{"formula": "β-ZrF4(-111)", "case": "top Zr atom (originally bonded to 6 F) carrying 1 OCH3 (the surface has 1 F fewer), 1.80 nm² cell", "xc": "r2SCAN+rVV10", "Bader net atomic charge (NAC) of Zr [e]": 2.82, "combined Bader charge of the ligands [e]": -0.50, "Zr atom outward displacement [Å]": 0.00, "shortest Zr–surface bond length [Å]": 2.03, "residual coordination number of the Zr atom to the surface": 5}